Q: What does rev-vdW-DF2 give for C2H4 adsorbed on the Rh (100) facet (remark: this method missed its lab check)?
A: The binding energy to the surface (negative if bound) is -1.43 eV and the formation energy referenced to gas-phase CH4 and H2 is 0.92 eV.

Q: What does r2SCAN give for interstitial C in RuTi [Pm-3m] (most stable site, C next to 2 Ru and 4 Ti) (remark: rough, from a coarse k-mesh)?
A: The defect relaxation volume is 10.1 Å³.

Task: estimate the r2SCAN ΔSCF on r2SCAN+rVV10 geometries result for an Al atom (in C2H6Al; bonded to 2 C, and to 2 S of the surface) of the adsorbed product of the step S-H* + AlMe3 → S-AlMe2* + CH4 on zinc-blende ZnS(110) with one H2S per outermost Zn, two thirds intact and one third as SH + H (coverage 0.82 per nm²) (remark: its lab check passed, but had no case like this; the surface is metastable, as it has a lower form; its calibration, in a metal, may not carry over; the product may have lower forms).
Answer: Al 2p3/2 binding energy (referenced to the vacuum level of the adsorbate-free surface, calibrated to one measured line) 77.91 eV

Task: estimate the harmonic transition-state theory on RPBE//rev-vdW-DF2 result for the reaction Ti(N(CH3)2)4* → Ti(CH3NCH2)(N(CH3)2)3* + H* on Si-terminated C54-TiSi2(111) precovered with 8.8 Cl per nm² (1.82 nm² cell) (remark: the layer has a lower arrangement that the search missed; the surface itself rearranges; the layer rearranges into a higher form than its reference, and a lower one may exist; may include a further rebuilding of the surface; may be too fast, as any rise to the separated fragments isn't counted).
Answer: log10 of the reactive sticking coefficient at 300 °C, neglecting site blocking by the layer -40.5

Task: estimate the HSE06 ΔSCF on r2SCAN geometries result for Ge on Al's site next to O on N's site in wurtzite AlN [P63mc] (charge -2, atom: Ge with 3 N at 2.11 to 2.52 Å and 2 Al at 2.70 Å, part of the defect) (remark: such values missed their lab check).
Answer: Ge 2p binding energy minus that of germanium substituting for aluminum in charge state +1 -4.63 eV

Q: What does r2SCAN+rVV10 give for Cr-substituted GaN in the rocksalt structure (Cr cation-site fraction 16.7%) (stress-free, one quasi-random Ga40Cr8N48 cell) (remark: an electronic state is unsure)?
A: The average Bader charge of Ga is 1.76 e, the average Bader charge of Cr is 1.63 e and the average Bader charge of N is -1.74 e.

Q: What does PBEsol give for the band of the antisymmetric N-C stretch of CH3 bonded to N (mixed with the rock of CH3 bonded to N; the lower in wavenumber of 2 such; one mode per cell) at the reacting site before the step SiMe3* → SiMe2* + Me* (earlier: SiMe3(NMe2) dissociates at its bond to NMe2) on Al(111) (clean) (1.1 nm² cell)?
A: The average bond length for the stretching mode is 1.467 angstrom.

Task: estimate the r2SCAN+rVV10//rev-vdW-DF2 result for Co(acac)2 adsorbed on Si-terminated CoSi2(111) precovered with 4.0 CH3 per nm² (1.49 nm² cell, acac: acetylacetonate) (remark: the same calculation in rev-vdW-DF2 missed its lab check on clean surfaces; the surface itself rearranges; may be bound too weakly, as this method favours another spin; it binds differently on the clean surface).
Answer: E_ads − E_ads(clean surface), positive if weaker 0.29 eV

Task: estimate the HSE06 result for the As_N–Sc_Ga pair in wurtzite gallium nitride (charge +2, spin 1, about Cs symmetry, nucleus: N with 4 Ga at 1.91 to 1.97 Å, 3.23 Å from the atom with the most spin, mean of 4 alike).
Answer: local p-channel spin population (PAW-sphere projection) 0.073 electrons

Task: estimate the r2SCAN+rVV10 result for the reaction O-H* + InMe3 → O-InMe2* + CH4 (first ligand exchange) on hydroxylated monoclinic ZrO2(001), with 7.5 bridging OH per nm² (1.07 nm² cell).
Answer: slab HOMO energy vs. vacuum after reaction (any gas-phase product removed) -6.38 eV, vacuum-referenced LUMO level of the slab after the step and desorption of any gaseous product -2.47 eV and change in slab dipole per cell along the outward normal from before to after the step, once any volatile product has left 0.15 e Å

Task: estimate the harmonic transition-state theory on RPBE//rev-vdW-DF2 result for the reaction Al(CH3)3F* → Al(CH3)3* + F* on Al-terminated D023-ZrAl3(110).
Answer: log10 of the forward rate coefficient in s⁻¹ at 200 °C -1.0, log10 of the forward rate coefficient in s⁻¹ at 300 °C 1.3, log10 of the forward rate coefficient in s⁻¹ at 400 °C 3.0 and base-10 logarithm of the per-site reverse rate constant in s⁻¹ at 300 °C and unit coverages 1.0

Q: What does rev-vdW-DF2//r2SCAN+rVV10 give for the reaction 1/2 H2(g) → H(surface) on (110) surface of rutile SnO2, bare before adsorption, with 6.2 H per square nanometre (1.29 nm² cell) (remark: not checked against measurements; a rebuilt layer, which a real surface needn't reach; electrons probably enter the slab's conduction band, so it's sensitive to the cell and method; sensitive to the slab's thickness)?
A: The mean differential reaction energy over the range from zero to this coverage is -0.81 eV and the coverage-averaged reaction energy, 4.7 nm⁻² → this coverage is -0.54 eV.

Task: estimate the r2SCAN result for the Al_Si–O_N pair in beta-silicon nitride (on the N site with 3 Si neighbours at a mean 1.73 Å, net spin 1 μB at charge -1 and 0 μB at charge -2) (remark: one charge is never the lowest (negative U); the pair isn't bound at some charges).
Answer: mass-weighted structural difference ΔQ = (Σ mi ΔR_i²)^½ between charge states -1 and -2 2.09 amu^½ Å and maximum atomic displacement between charge states -1 and -2 0.36 angstrom

Task: estimate the r2SCAN molecular dynamics result for a recoiling B atom in BN (boron nitride) [F-43m] (bonded to 4 N, 184-atom cell at 0 K, kicked along [1 1 0.17], 28° from pointing at a bonded neighbour, on a line that passes 0.3 Å from the B atom 2.5 Å ahead, one trajectory after a recoil of 51.4 eV).
Answer: ΔE_pot at 22.5 fs (relative to the pristine crystal) 37.52 eV, ΔE_pot at 35.51 fs (relative to the pristine crystal) 33.70 eV, ΔE_pot at 50.6 fs (relative to the pristine crystal) 28.57 eV, ΔE_pot at 76.95 fs (relative to the pristine crystal) 30.70 eV, ΔE_pot at 115.14 fs (relative to the pristine crystal) 25.51 eV and ΔE_pot at 172.15 fs (relative to the pristine crystal) 25.44 eV

Task: estimate the LAK on r2SCAN geometries result for an O atom (bonded to 1 In, 1 Ga and 1 Zn; to 2 In, 1 Ga and 1 Zn without the defect; 3.42 Å from the defect) at interstitial H (charge -1; as H on metal; nearest metals Zn at 1.6 Å, Zn at 1.8 Å, Zn at 3.0 Å, Zn at 3.6 Å and Ga at 3.7 Å) in amorphous InGaZnO_x (In/Ga/Zn molar ratio 3/1/2) (remark: such values missed their lab check; a learned potential made the glass; usually not the lowest form at this charge; includes a lasting rearrangement of the glass).
Answer: oxygen-17 quadrupolar coupling C_Q 3.12 MHz

Task: estimate the r2SCAN+rVV10 result for the reaction Sc(Me2amd)3* → Sc vacancy + Sc(Me2amd)3(g) (Me2amd = N,N'-dimethylacetamidinate) at a top Sc atom (originally bonded to 6 F) on six-coordinated surface site of ScF3(100) (1.62 nm² cell) (remark: not checked against measurements; a state may be metastable; includes a rearrangement of the surface; the vacancy's form may be peculiar to r2SCAN+rVV10).
Answer: desorption energy (E_des) of the etch product 3.58 eV

Q: What does HSE06 on r2SCAN geometries give for an O atom (bonded to 1 Ga and 2 Zn; 3.24 Å from the defect) at an O vacancy holding one H (charge +1; as H on metal; the missing O was bonded to 1 Ga and 3 Zn; nearest metals Ga at 1.9 Å, Zn at 2.1 Å, Zn at 2.7 Å, Ga at 2.8 Å and Zn at 3.1 Å) in Ga-Zn-O in the amorphous phase (Ga:Zn at. ratio 1:1) (remark: such values missed their lab check; a learned potential made the glass)?
A: The oxygen-17 quadrupolar coupling C_Q is 5.55 MHz.

Q: What does HSE06 give for O_i point defect near the interface of a-Al2O3 on a-InGaZnO4 (4.4 Å into the amorphous InGaZnO4 from interface 1, bonded to 2 O at charge +2, bonded to 2 Ga + 1 Zn at charge -2) (remark: one site in one model; the defect moves or rebonds away from this site; not converged with the cell's size; its depth differs with its charge; this method missed its lab check)?
A: The U_eff (q = 0) is 1.16 eV.

Q: What does RPBE give for a rhodium adatom on gold (100) (remark: the same calculation in r2SCAN+rVV10 missed its lab check on barriers; the adatom is metastable, as it's lower once it enters or rearranges the surface; functionals disagree on its spin)?
A: The surface migration energy by the hopping mechanism, easiest direction is 1.090 eV and the activation energy for adatom exchange with a surface atom is 0.188 eV.

Q: What does HSE06-D3(BJ)//r2SCAN+rVV10 with a ωB97M-V cluster correction give for the etch step (*Si)2(*SiH)Si• + SF4(g) → (*Si)2(*SiH)SiF + SF3(g) (the dangling bond taking F from SF4) on Si(100)-2×1 with the dangling bond of every dimer atom saturated by one H (1.18 nm² cell) (remark: r2SCAN+rVV10 missed its lab check on barriers; semilocal DFT tends to lower or remove radicals' barriers)?
A: The Ea (from the adsorbed state) is 0.48 eV and the ΔETS vs. isolated reactants is 0.13 eV.

Task: estimate the HSE06 result for Re_Sb in rhombohedral antimony telluride (with the pure elements as reservoirs) (remark: an unsure finite-size correction; a lower state may be missing; a hybrid suits this metal reservoir poorly; not checked against measurements).
Answer: energy of defect formation with the Fermi level at the gap centre 1.40 eV, most stable charge state with the Fermi level at midgap 1 e and energy of formation for net charge +1 with the electron chemical potential at the VBM 1.17 eV

Q: What does r2SCAN+rVV10 on rescaled rev-vdW-DF2 geometries give for atomic F on the Al-terminated θ-CuAl2(001) surface (1.4 F atoms/nm², most stable site) (remark: the same calculation in rev-vdW-DF2 missed its lab check on pure metals; not fully relaxed)?
A: The F adsorption energy, reference gaseous HF minus one-half H2, negative = exothermic is -1.85 eV.

Q: What does r2SCAN give for a Ga atom (bonded to 4 O; 2.55 Å from the defect) at interstitial H (charge -1; as a hydroxyl; nearest metals Ga at 2.5 Å, In at 2.6 Å, In at 2.6 Å, Ga at 2.6 Å and In at 3.1 Å) in amorphous InGaZnO_x (In/Ga/Zn molar ratio 3/1/1) (remark: such values missed their lab check; a learned potential made the glass; metals trap two of the electrons, and in HSE06 such forms are almost never as stable as charge +1; the sign means little, as η is near 1)?
A: The C_Q(⁷¹Ga) is -13.9 MHz and the asymmetry parameter of the nuclear quadrupole interaction is 0.99.

Q: What does r2SCAN+rVV10 give for the reaction Si-N + CH3OH → Si-OCH3 + H-N of one molecule with one Si-N bond in Si28B24N54C8H10 model of amorphous SiBCN with 8 at.% hydrogen (at one 1.77 Å bond picked for a low transition state, with the attacked Si bonded to 3 N and 1 C, and the leaving N to 1 H, 1 B and 1 Si at angles of 108° and 146° to the bond) (remark: this method missed its lab check on reaction energies; the glass is a bond-switching model; other bonds change too; this glass's gap and easiest reactions may be those of defects)?
A: The ΔE_rxn (vs. free molecule + empty glass, negative = favourable) is -1.69 eV.

Q: What does r2SCAN+rVV10 give for the etch step (*Ge)SiH2F → *GeF + SiH2(g) (SiH2 leaving) on H/Ge(111) at a coverage of one H on every top-layer Ge atom (1.25 nm² cell) (remark: other bonds change too)?
A: The interatomic distance between the newly bonded Ge and F atoms in the product is 1.77 angstrom.

Task: estimate the HISS result for O_i point defect near the interface of a-HfO2 on a-SiO2 (1.0 Å into the amorphous HfO2 from interface 2, bonded to 2 Hf + 1 O at charge +2, bonded to 2 Hf + 1 Si at charge -2) (remark: one site in one model; the defect moves or rebonds away from this site; not converged with the cell's size; the same calculation in HSE06 missed its lab check).
Answer: U_eff (q = -1) -0.81 eV

Task: estimate the r2SCAN-D4/SMD//B3LYP-D4 result for OH⁻-mediated In–P bond scission in the InP model cluster In(OH)2(H2O)-PH2 in water (no further explicit waters, etchant at 1 mol/L, hydrolysis) (remark: this method missed its lab check; the change with temperature is unreliable; the metal has fewer neighbors than in many solids, so may react far more easily than its film; the metal may hold too few waters; with so few waters the barrier may be far off; ωB97M-V's barriers on metals are below measured ones).
Answer: log10(k_Eyring/s⁻¹) per bond at 80 °C with 1 mol/L etchant -1.9

Q: What does r2SCAN ΔSCF give for the Be_Si–O_i pair in 4H-silicon carbide [P6_3mc] (4H polytype, charge 0, on the Si site with 4 C at 1.89 to 1.90 Å, atom: Be with 1 O at 1.50 Å and 2 C at 1.71 Å, part of the defect) (remark: such values missed their lab check, which had only other elements)?
A: The Be 1s binding energy minus that of beryllium substituting for silicon in charge state -2 is 1.64 eV.

Q: What does DD-PBE0 on HSE06 geometries give for the Ga_Al–Mg_Al pair in alpha-alumina [R-3c] (charge +2, spin 3/2, about C1 symmetry, nucleus: Ga with 6 O at 1.87 to 2.08 Å, part of the defect, 4.92 Å from the atom with the most spin)?
A: The Voronoi atomic spin population ρ is 0.000 electrons.

Task: estimate the r2SCAN result for the Si_Hf–O_i pair in polar orthorhombic hafnium oxide [Pca2_1] (charge 0, C1 symmetry) (remark: the structure may be metastable in r2SCAN).
Answer: O-O bond distance at the defect site 1.431 angstrom, average distance between the defect Si atom and 2 neighboring O atoms 1.758 angstrom and net integrated spin magnetization 0 μ_B

Task: estimate the r2SCAN+rVV10 result for the reaction O-H* + WF6 → O-WF5* + HF (first ligand exchange) on TiN(111), with a full layer of O in the places of the next N, and H on one O in three (0.93 nm² cell).
Answer: interatomic distance of the newly created W-O bond in the reaction product 2.03 angstrom

Task: estimate the r2SCAN on HSE06 geometries result for Bi_Ti in anatase titanium dioxide [I4_1/amd] (charge 0, spin 1/2, about D2d symmetry, nucleus: Ti with 6 O at 1.89 to 2.04 Å, 3.85 Å from the atom with the most spin, mean of 4 alike) (remark: this charge is never the stable one).
Answer: nuclear quadrupole coupling constant CQ of ⁴⁷Ti -23.0 MHz and Voronoi atomic spin population ρ 0.021 electrons